Simulation summary

crystal  symmetry  case  theory  remark  result
clean Re(0001)  -  ordered monolayer of the amine C6H7N (R-NH2 → RNH2*, R = phenyl), 3.81 molecules per nm², 2 per cell  optB88-vdW on rev-vdW-DF2 geometries  not checked against measurements; not every molecule is bonded to the surface; a ring has leant over, and binds through its carbons  reaction energy per molecule relative to the uncoated surface and gas-phase molecules (negative = favorable) -1.31 eV
gaseous ZnCl(OtBu)  -  name: (tert-butoxo)chlorozinc  G0W0@ωB97X-D3(BJ)//ωB97X-D3(BJ)  not checked against measurements  binding energy of occupied level 14 counted down from the HOMO, degenerate levels counted once 18.9 eV; binding energy of occupied level 15 counted down from the HOMO, degenerate levels counted once 22.6 eV; binding energy of occupied level 16 counted down from the HOMO, degenerate levels counted once 24.7 eV; binding energy of occupied level 17 counted down from the HOMO, degenerate levels counted once 24.9 eV; binding energy of occupied level 18 counted down from the HOMO, degenerate levels counted once 30.0 eV
added Mo atom in a-Sc2O3  -  charge +4, Fermi level at mid-gap, mean over cells' lowest sites  DD-PBE0 on r²SCAN geometries  not checked against measurements; a learned potential made the glass  solution energy with a gas-phase Mo atom as reference -6.54 eV
PtAl2  Fm-3m  Ir migration by the vacancy mechanism, on Al's site, paired with a vacancy of Al  r2SCAN meta-GGA  -  Bader charge of Ir in the lowest-energy configuration -1.90 e; magnetic moment of the iridium atom in the minimum-energy configuration 0 Bohr magnetons; defect relaxation volume in the ground state -10.1 Å3; closest Ir-Al contact in the lowest-energy structure 2.57 Å; closest Ir-Pt contact in the lowest-energy structure 2.89 Å
bare β-Ga2O3(010)  -  N atom (bonded to 2 C and Hf, and to Ga of the surface; N-C 1.47 to 1.48 Å, N-Hf 2.52 Å, N-surface Ga 1.94 Å; one of 2 alike) of intact adsorbed Hf(NMe2)4, coverage 0.73 per nm²  HSE06 ΔSCF on r²SCAN+rVV10 geometries  its lab check passed, but had no case like this; the surface is metastable, as it has a lower form; partly dissociated, with a bond stretched by over 18%; a bond of the surface opens  BE(N 1s) relative to E_vac of the surface prior to adsorption (single-line experimental calibration) 404.49 eV
H interstitial near the Ge(001) interface with HfO2  -  0.4 Å into the Ge from interface 2, the lower (001) face of Ge against HfO2, bonded to 1 O at charge +1, bonded to 1 O at charge -1  HSE06 hybrid DFT  one site in one model; shallow levels aren't counted; its depth differs with its charge  thermodynamically stable charge state across the entire band gap of Ge 1 e
α-cristobalite SiO2 (101) with silanol number αOH = 4.9 nm⁻² (single silanols)  -  surface O atom (bonded to H and Si, and to Y of the adsorbate; donating an H bond to O; 0.1 Å below the adsorbate-free surface's top heavy atom) beside the adsorbed product of the step O-H* + YCp3 → O-Y(C5H5)2* + CpH, coverage 0.61 per nm²  PBEsol ΔSCF on r²SCAN+rVV10 geometries  its lab check passed, but had no case like this; the product may have lower forms  BE(O 1s) relative to E_vac of the surface prior to adsorption (single-line experimental calibration) 538.94 eV; ΔEB(O 1s) relative to the substrate line 0.99 eV
zinc telluride (ZnTe)  -  P–vacancy defect pair (P_Te–V_Te), charge +1, Cs symmetry, local vibrational mode: the highest of 4, mainly a stretch of Zn-P  RPBE at r²SCAN's lattice  -  vibrational wavenumber in the harmonic approximation using a cell with 64 sites and a single k point 378 1/cm